Compound  Space group  Case  Method  Remark  Result
bare molybdenum (110) substrate  -  band of the bend of CH bonded to two C and two Mo (mixed with the skeletal bend at CH bonded to two C and two Mo; bend of CH bonded to two C and Mo; the 5th highest in wavenumber of 5 such; one mode per cell) at the reacting site after the step C5H5* → C5H4* + H* (earlier: Cp is adsorbed alone), 1.1 nm² cell  r2SCAN+rVV10  not checked against measurements; the product may have lower forms  surface-normal component of the infrared intensity per cell 3.2 km/mol
hexagonal lanthanum oxide  -  (N_O + Hᵢ) complex, charge +1, spin 1/2, on the O site with 6 La at a mean 2.73 Å, about C1 symmetry, nucleus: La with 6 O at 2.30 to 2.78 Å and 1 N at 2.78 Å, 2.78 Å from the atom with the most spin  DD-PBE0 on HSE06 geometries  this charge is never the stable one  spin density integrated over the atom's Voronoi cell 0.012 electrons
interstitial Hf in amorphous Si₃N₄  -  charge +1, Fermi level at mid-gap, mean over cells' lowest sites  r2SCAN+rVV10 on r2SCAN geometries  not checked against measurements; a learned potential made the glass; the guest binds to a flaw of the glass in some cells; charge or spin leaves the guest in some cells  E_sol (ref. bulk Hf) -0.18 eV; E_sol vs. isolated Hf atom -6.87 eV
rutile (titanium dioxide)  -  Cu_Ti center, net spin 5 μB at charge +2 and 4 μB at charge +1, in a metastable form at charge +1  HISS  the same atoms are lower as another defect; depends on the cell's size; the host also self-traps holes; such values missed their lab check  vertical optical transition energy for hole ionization at q = +2 2.12 eV
C diffusion toward the bulk at the Si-terminated ZrSi₂(021) surface  -  axes c < a < b, 1.6 C atoms/nm², from its most stable site on the surface to that up to 2.58 Å deep  RPBE + harmonic transition-state theory on rescaled rev-vdW-DF2 geometries and vibrations  not checked against measurements  lg(k/s⁻¹) at 200 °C -4.4; lg(k/s⁻¹) at 300 °C -1.4; lg(k/s⁻¹) at 400 °C 0.8
bare (10-10) face of beta-Si₃N₄  -  Cl atom (in Cl2Si; bonded to Si; one of 2 alike) of reacted SiCl4 (split into Cl2Si (on N) and 2 × Cl (on Si)), coverage 0.76 per nm²  PBEsol ΔSCF on r2SCAN+rVV10 geometries  not checked against measurements; other products may be lower  Cl 2p3/2 core-level shift (CLS) from the line of Cl bound to Si in gas-phase SiCl₄ -1.03 eV
adsorbate-free Pd(111) surface  -  ordered monolayer of the thiol C12H26S (R-SH → RS* + ½ H2, R = dodecyl), 3.81 molecules per nm², 1 per cell  rev-vdW-DF2  this kind of calculation missed its lab check; r2SCAN+rVV10's magnetism here may be an artefact  SAM thickness (uncoated surface's top atom to molecules' top atom, H atoms excluded) 12.2 Å
gaseous MgCp(NCO)  -  name: (cyclopentadienyl)(isocyanato)magnesium  G0W0@ωB97X-D3(BJ)//ωB97X-D3(BJ)  -  negative of the energy of occupied level 1 relative to vacuum, counted from the highest, degenerate levels grouped 9.4 eV
Ge_Ti in the outermost plane of the mixed Si/Ti-terminated C54-TiSi₂(131) surface  -  axes a < b < c  BEEF-vdW on rescaled rev-vdW-DF2 geometries  the same calculation in rev-vdW-DF2 missed its lab check on pure metals  substitution energy of Ge for Ti relative to bulk Ge and bulk Ti 1.23 eV; impurity segregation energy, E(this site) − E(same site type 4.6 Å deep) -2.83 eV
a-InGaO (In:Ga = 1:1)  -  O atom (bonded to 2 In and 1 Ga; 3.66 Å from the defect) at an O vacancy (charge +2; the missing O was bonded to 1 In and 3 Ga; nearest metals Ga at 2.2 Å, Ga at 2.3 Å, Ga at 2.3 Å, In at 2.7 Å and Ga at 3.0 Å)  HSE06 on r2SCAN geometries  such values missed their lab check; a learned potential made the glass  C_Q (e²qQ/h) of ¹⁷O 5.40 MHz
TaC  Fm-3m  free-standing 2.23 nm thick (100) film, 10 atomic layers, 300 K, current along [001]  DFT-r2SCAN  not checked against measurements  Sharvin conductance per unit width with EF shifted by -0.2 eV 24.0 G₀/nm; Sharvin conductance per unit width with EF shifted by -0.1 eV 24.9 G₀/nm; Sharvin conductance per unit width with EF shifted by +0.1 eV 26.8 G₀/nm; Sharvin conductance per unit width with EF shifted by +0.2 eV 30.7 G₀/nm
cubic nickel monoaluminide (NiAl)  Pm-3m, cubic  vacancy-assisted Os migration, starting from Os on Al's site and a vacancy of Al, whose lowest pair has Os moved to Ni's site  RPBE on r2SCAN geometries  not checked against measurements; a lower, disordered structure isn't counted  solute–vacancy binding energy (positive = attractive) 0.41 eV